Calculated properties

| formula | space group | case | functional | remark | result |
|---|---|---|---|---|---|
| Mg2CaSb2 | #164 | - | DFT-PBE | without LO-TO splitting | maximum zone-center phonon frequency (no LO-TO splitting) 241 cm-1 |
| NbTa3O10 | #6 | -3.6% biaxial strain in the (001) plane | DFT-PBE | - | hole eff. mass (directional harmonic avg.) 1.782 m_0 |
| Sn6SSe2Te3 | #12 | - | PET-OMat-S (machine-learned potential) | - | G_VRH 19.84 GPa; E_Hill 51.94 GPa; Poisson's ratio (Hill) 0.309; polycrystalline P-wave velocity 3.463 km s⁻¹; isotropic aggregate VS 1.821 km s⁻¹; Debye temperature derived from elastic moduli 195.7 K |
| Mn3Ba2As2O2 | #119 | - | revPBE | - | density of states within about 0.2 eV of the Fermi energy 0.329 states/eV per atom; largest local spin magnetic moment μ_spin 4.078 μB |